First-principles data

ordered LaOBr0.25Cl0.25I0.5 [I4mm] by HISS+SOC → incompressibility 23 GPa